Calculated properties

[vdW-DF2] ZrHfS3Te [P3m1]: atomic volume = 27.3 Å^3/atom
[LDA] Ag4IClBr2 [I-4] (remark: without LO-TO splitting): highest Γ-point phonon frequency = 209 1/cm